We ran PBE+D3(BJ) on Sb8TeSe4S7 (Pm) and found that its enthalpy of mixing ΔH<sub>mix</sub> from the Pm end members Sb<sub>8</sub>Se<sub>5</sub>S<sub>7</sub> and Sb<sub>8</sub>Te<sub>5</sub>S<sub>7</sub> is 1.561 meV per atom.